Computed values

supported Fe4 cluster on the bare (10-10) facet of ZnO in the wurtzite (B4) structure, energetically preferred flat adsorption geometry / r²SCAN+rVV10 (remark: the flat form isn't level) / shortest intracluster Fe–Fe distance: 2.33 angstrom / shortest distance to a surface O atom: 1.92 angstrom / Bader charge transfer from the cluster to the support (positive when the cluster loses electrons): 1.48 e / Hirshfeld net spin population N↑ − N↓ of the cluster: 14.3 μ_B / adhesion energy of the cluster to the support, without cluster relaxation energy (positive = attractive): 7.22 eV